Computed values

compound & system & theory & remark & mean length of the Ge atom's bonds to the host (in the top atomic layer (a covered site)) [Å] & mean length of the Ge atom's bonds to the host (in the top atomic layer (a threefold site)) [Å] & average bond distance ⟨r⟩ to the surrounding host atoms for Ge in the third atomic plane [Å] & mean length of the Ge atom's bonds to the host (in the fifth atomic layer) [Å] \\
\hline
GaN(0001):H & neutral Ge atom on Ga's site, H on three top atoms in four, 1.05 nm² cell & r2SCAN+rVV10 & the polar slab has an unscreened field; the reference has a trapped carrier, so it depends on that one's depth & 1.89 & 1.91 & 1.88 & 1.88 \\